Relaxed structures from a DFT study of SiH2Cl2 adsorbed on Ge(111), with one H on each top Ge atom

They can include metastable forms and reference structures, such as a clean host or a free molecule. Learned potentials proposed many of the starting structures, and made any amorphous part.

A slab (Cl2Ge54H20Si), relaxed in r2SCAN+rVV10 with the first 27 atoms held:
77
Lattice="11.9997 0 0 -5.9999 10.3921 0 0 0 31" pbc="T T F"
H 0 0 5
H 4 0 5
H 8 0 5
H -2 3.464 5
H 2 3.464 5
H 6 3.464 5
H -4 6.928 5
H 0 6.928 5
H 4 6.928 5
Ge 0 0 6.541
Ge 4 0 6.541
Ge 8 0 6.541
Ge -2 3.464 6.541
Ge 2 3.464 6.541
Ge 6 3.464 6.541
Ge -4 6.928 6.541
Ge 0 6.928 6.541
Ge 4 6.928 6.541
Ge 0 2.309 7.358
Ge 4 2.309 7.358
Ge 8 2.309 7.358
Ge -2 5.773 7.358
Ge 2 5.773 7.358
Ge 6 5.773 7.358
Ge -4 9.237 7.358
Ge 0 9.237 7.358
Ge 4 9.237 7.358
Ge 0.002 2.308 9.794
Ge 4.002 2.31 9.796
Ge 8.002 2.307 9.794
Ge -1.997 5.773 9.792
Ge 2.004 5.771 9.796
Ge 6 5.771 9.795
Ge -3.997 9.236 9.792
Ge 0.002 9.236 9.794
Ge 4.002 9.236 9.794
Ge 2.004 1.151 10.608
Ge 6.003 1.152 10.612
Ge 10.004 1.152 10.612
Ge 0.003 4.618 10.608
Ge 4.003 4.616 10.624
Ge 8.005 4.617 10.606
Ge -1.996 8.081 10.611
Ge 2.003 8.08 10.611
Ge 6.005 8.081 10.606
Ge 2.006 1.15 13.046
Ge 0.004 4.617 13.046
Ge 8.007 4.616 13.044
Ge 6.007 8.081 13.044
Ge 6.005 1.15 13.052
Ge 10.005 1.152 13.052
Ge 4.003 4.615 13.071
Ge -1.994 8.081 13.051
Ge 2.003 8.081 13.051
Ge -1.993 3.462 13.831
Ge 1.996 3.455 13.831
Ge 6.015 3.458 13.832
Ge -3.994 6.924 13.829
Ge 0.006 6.923 13.835
Ge 4.008 6.933 13.831
Ge -5.992 10.388 13.831
Ge -1.995 10.389 13.835
Ge 2.007 10.388 13.835
H 1.965 3.434 15.367
H 6.05 3.448 15.372
H -1.992 3.464 15.373
H -3.996 6.92 15.372
H 0.004 6.922 15.377
H 4.019 6.965 15.372
H -5.987 10.384 15.373
H -1.994 10.384 15.377
H 2.008 10.386 15.377
H 5.064 5.231 17.031
Cl 3.949 2.644 17.593
Cl 2.265 5.543 17.596
Si 4.068 4.652 17.95
H 4.413 4.85 19.367

A slab (Cl2Ge54H20Si), relaxed in r2SCAN+rVV10 with the first 27 atoms held:
77
Lattice="11.9997 0 0 -5.9999 10.3921 0 0 0 31" pbc="T T F"
H 0 0 5
H 4 0 5
H 8 0 5
H -2 3.464 5
H 2 3.464 5
H 6 3.464 5
H -4 6.928 5
H 0 6.928 5
H 4 6.928 5
Ge 0 0 6.541
Ge 4 0 6.541
Ge 8 0 6.541
Ge -2 3.464 6.541
Ge 2 3.464 6.541
Ge 6 3.464 6.541
Ge -4 6.928 6.541
Ge 0 6.928 6.541
Ge 4 6.928 6.541
Ge 0 2.309 7.358
Ge 4 2.309 7.358
Ge 8 2.309 7.358
Ge -2 5.773 7.358
Ge 2 5.773 7.358
Ge 6 5.773 7.358
Ge -4 9.237 7.358
Ge 0 9.237 7.358
Ge 4 9.237 7.358
Ge 0.003 2.309 9.792
Ge 4.004 2.307 9.796
Ge 8 2.307 9.796
Ge -1.997 5.772 9.793
Ge 2.001 5.771 9.792
Ge 6.002 5.773 9.794
Ge -3.998 9.235 9.794
Ge 0.002 9.239 9.796
Ge 4.002 9.236 9.794
Ge 2.003 1.153 10.608
Ge 6.002 1.153 10.626
Ge 10.005 1.154 10.607
Ge 0.004 4.616 10.611
Ge 4.003 4.617 10.608
Ge 8.005 4.617 10.608
Ge -1.996 8.08 10.609
Ge 2.003 8.079 10.608
Ge 6.003 8.081 10.612
Ge 2.002 1.152 13.046
Ge 10.008 1.155 13.044
Ge 4.003 4.619 13.046
Ge 8.009 4.618 13.046
Ge -1.994 8.075 13.047
Ge 2.004 8.076 13.045
Ge 6.004 1.153 13.076
Ge 0.005 4.615 13.05
Ge 6.005 8.08 13.052
Ge -1.993 3.46 13.835
Ge 2.007 3.46 13.831
Ge 6.008 3.474 13.831
Ge -3.993 6.924 13.833
Ge 0.007 6.923 13.835
Ge 4.005 6.926 13.833
Ge -5.995 10.389 13.833
Ge -2.004 10.381 13.833
Ge 2.017 10.383 13.823
H 0.007 0 15.375
H -1.992 3.459 15.376
H 2.013 3.457 15.373
H 6.012 3.518 15.373
H -3.988 6.921 15.375
H 0.008 6.919 15.376
H 4.003 6.923 15.375
H -2.038 10.358 15.374
H 2.064 10.359 15.36
H 5.862 1.265 16.399
Si 6.422 0.873 17.701
Cl 0.526 9.227 17.77
Cl 8.284 1.695 17.875
H 5.605 1.336 18.835
